Calculations on HfO$_2$ (Pbcn, SG 60) with beryllium at 3.12% of cation sites, charge neutrality being kept by oxygen vacancies at 1.56% of oxygen sites (Hf$_{31}$BeO$_{63}$ SQS supercell, one configuration, matched to the polar phase's (111) plane at +2% biaxial strain, own lowest-energy orientation) with r2SCAN+rVV10 yield a CN_eff(Be) of 3.0, a mean bond distance of Be to its bonded neighbours of 1.558 angstrom, a CN_eff(Hf) of 5.8, a mean bond distance of Hf to its bonded neighbours of 2.085 angstrom, a CN_eff(O) of 2.8 and a mean bond distance of O to its bonded neighbours of 2.061 angstrom.